Ga4TeSeS2 [P3m1, #156], -1.6% biaxial strain in the (0001) plane by PBE+D3(BJ) => E(ε) − E(0) 4.764 meV/atom, average in-plane stress (σxx + σyy)/2 (tensile > 0) -1.901 GPa